Calculated properties

- tetragonal Cu2CdTiTe4 (space group I-42m, No. 121): GGA-PBEsol (remark: doubtful: the gap is so narrow that the bands may be inverted) conduction-band effective mass 0.71 mₑ
- YSc4InN6 (space group C2/m): GGA-PBE (remark: doubtful) conduction-band effective mass 0.32 mₑ
- monoclinic Si5GeN8 (space group Cc, No. 9), sheared by +2.25% between the [001] and [010] axes: r²SCAN conduction-band effective mass 0.48 mₑ
- trigonal WMoSSe3 (space group P3m1, No. 156), ε_biax = +3% in the (0001) plane, all other strains zero: PBE+D3(BJ) (remark: doubtful: the gap is so narrow that the bands may be inverted) conduction-band effective mass 0.66 mₑ
- orthorhombic Na2ZnS2 (space group Ibam, No. 72): GGA-PBE conduction-band effective mass 0.25 mₑ
- CdAl2O4 (space group I-4), at 4 GPa: r²SCAN conduction-band effective mass 0.38 mₑ
- trigonal In2Ga2SSe3 (space group P3m1, No. 156), ε_biax = -3% in the (0001) plane, all other strains zero: vdW-DF conduction-band effective mass 0.13 mₑ
- orthorhombic WMo3S8 (space group Pmm2, No. 25), +2.4% (001) biaxial strain: PBE+D3(BJ) (remark: doubtful) conduction-band effective mass 0.77 mₑ